Calculated properties

When platinum incorporated on the niobium sublattice in cubic Laves phase NbCo2 (1 in 8) is calculated with PBEsol+DMFT, the maximum dynamically screened moment of a d shell in the paramagnetic state is 0.366 μ_B and the largest unscreened (instantaneous) d-shell local moment is 1.762 μ_B.
We ran r²SCAN+SOC on BaMg2AgSi (space group I4mm, #107) and found that its enthalpy of formation is -0.32 eV per atom.
We ran HSE on a neutral copper self-interstitial in CaCu8As4 (space group I4/m, #87) (26-atom cell) and found that its N(E) within ~0.4 eV of E_F is 0.205 states/eV per atom.
When a neutral silicon vacancy in MgZrSi2O7 (space group C2, #5) (33-atom cell, from the pure elements) is calculated with r²SCAN, the formation energy is 15.22 eV.
We ran r²SCAN on NiSbO4 (space group I4_1md, #109) and found that its enthalpy of formation is -1.33 eV per atom.
When a (110)-oriented MgSc2Pd3 surface (space group P4/mmm, #123) (9.3 Å film) is calculated with r²SCAN+rVV10, the workfunction is 3.88 eV.
When a (11-20)-oriented Mg2NiSi surface (space group P6_3/mmc, #194) (6.1 Å film) is calculated with HSE (remark: doubtful), the N(E) within ~0.2 eV of E_F is 0.340 states/eV per atom.
We ran LDA on YNiCuZn (space group R3m, #160) and found that its N(E) within ~0.4 eV of E_F is 0.575 states/eV per atom.
We ran TPSSh on phosphorus incorporated on the bismuth sublattice (site 2 of 2) in barium bismuthate (space group R3, #146) (1 in 8) and found that its theoretical largest spacing between adjacent energy levels near the Fermi level is 2.659 eV and its theoretical HOMO-LUMO gap is 2.659 eV.
When Ga3AlPSb3 (space group Pmm2, #25) is calculated with GGA-PBEsol, the unit-cell edge length a is 4.214 Å, the lattice constant b is 4.218 Å and the unit-cell edge length c is 11.85 Å.
We ran WC on a (001)-oriented SrGa2Al surface (space group Pnma, #62) (11.4 Å film) (remark: doubtful: it includes the strain energy of another functional's geometry) and found that its E_surf is 0.93 J/m2.
We ran HSE on a (100)-oriented ScNb2Si2 surface (space group P4/mbm, #127) (17.1 Å film) and found that its theoretical E_gap is 0.00 eV.
When a (001)-oriented Pt2NiCu3 surface (space group I4_1/amd, #141) (22.0 Å film) is calculated with GGA-PBEsol, the E_surf is 2.05 J/m2.
We ran HSE on a film, in (100) orientation, of RuIn3 (about 7 Å thick, with Cd for the outermost In) and found that its theoretical E_gap is 0.00 eV.
We ran GGA-PBEsol on a (100)-oriented CdHgOSe surface (space group Pca2_1, #29) (6.7 Å film) and found that its E_vac − E_CBM is 4.83 eV.
We ran HSE on a neutral selenium vacancy in a sheet of PtPd2Te3Se3 (36-atom cell) and found that its theoretical largest spacing between adjacent energy levels near the Fermi level is 0.461 eV and its theoretical HOMO-LUMO gap is 0.461 eV.
When Zn3S2Se (space group Cmc2_1, #36) is calculated with r²SCAN+SOC, the theoretical E_gap is 2.31 eV.
When a (11-20)-oriented PdPbF6 surface (space group R-3m, #166) (7.3 Å film) is calculated with r²SCAN, the ionization energy is 8.86 eV.
When a neutral chromium vacancy in CrSnO2 (space group R-3m, #166) (28-atom cell) is calculated with r²SCAN, the mean outward relaxation of the nearest neighbours around the defect is 0.264 Å and the largest displacement magnitude among host-lattice atoms is 0.270 Å.
We ran SevenNet-0 (machine-learned potential) on Hf6C5O (space group C2/m, #12) and found that its lowest optical phonon frequency at Γ (imaginary shown as negative) is 102.5 cm⁻¹.
When a sheet of Sn2S3Se (space group P-1) (2 layers) is calculated with HSE06+D3, the CBM effective mass is 0.34 m₀.
When a (11-20)-oriented Sc3O surface (space group P6_322, #182) (11.1 Å film) is calculated with HSE12s, the workfunction is 2.97 eV.
We ran HSE on Cu3AgBi2O6 (space group P2_1/c, #14) (remark: doubtful) and found that its theoretical E_gap is 0.86 eV.
We ran r²SCAN on a neutral platinum-on-iron antisite (site 3 of 3) in Fe14CoPt (space group Pm-3m, #221) (32-atom cell) and found that its N(E) within ~0.4 eV of E_F is 0.487 states/eV per atom, its electron spin polarization in an energy window around E_F is -45.88 %, its net spin magnetization integrated over the cell is 78.56 μ_B and its largest local spin magnetic moment μ_spin is 2.944 μ_B.
We ran GGA-PBEsol on a film, in (100) orientation, of CaPdBi (about 11 Å thick (on the ordered crystal's own axes), with Zn for the outermost Bi) and found that its N(E) within ~0.2 eV of E_F is 0.481 states/eV per atom.
We ran OFR2 on marcasite-type ruthenium diphosphide (space group Pnnm, #58) and found that its enthalpy of formation is -0.66 eV per atom.
When C substituting for N (site 1 of 7) in Hf3Ti4N7 (space group I4mm) (7.14% C) is calculated with OFR2, the N(E) within ~0.4 eV of E_F is 0.378 states/eV per atom.
We ran r²SCAN on the (10-10) surface of Zr3RhPd2Al3 (space group P-62m) (6.2 Å film) and found that its workfunction is 3.54 eV.
When a neutral Ir vacancy in HfIrRhSn (space group I-4m2) (32-atom cell, from the pure elements) is calculated with r²SCAN+SOC, the formation energy is 1.47 eV.
When Fe2CoNi2 (space group R-3m, #166) is calculated with PBEsol+DMFT, the maximum dynamically screened moment of a d shell in the paramagnetic state is 1.891 μ_B and the largest unscreened (instantaneous) d-shell local moment is 2.428 μ_B.
We ran GGA-PBEsol on a neutral phosphorus vacancy (next to 1 Al, 2 Ga and 1 In) in InGaAlP3 (space group P2_1, #4) (24-atom cell, from the pure elements) (remark: doubtful) and found that its formation energy is 2.99 eV.
We ran LDA on a (11-20)-oriented RbLi2BiCl6 surface (space group R-3, #148) (9.9 Å film) and found that its ionization energy is 7.21 eV.